Computed values

Calculations on a Be_Ga-Mn_Ga pair in wurtzite gallium nitride (charge +1, spin 1, about Cs symmetry, nucleus: Mn with 4 N at 1.72 to 1.84 Å, part of the defect and with the most spin) with r2SCAN on HSE06 geometries (remark: transition-metal guests' couplings missed their lab check; the orbital term is left out, and may be large) yield a ⁵⁵Mn isotropic hyperfine coupling constant of -61.3 MHz and an A_aniso(⁵⁵Mn) (A∥ = A_iso + 2A_aniso) of -23.9 MHz.